According to r²SCAN+D3(BJ), Pd3TeS5 [Cm] has a mean Pd–neighbor distance (6 nearest neighbors) of 2.465 angstrom.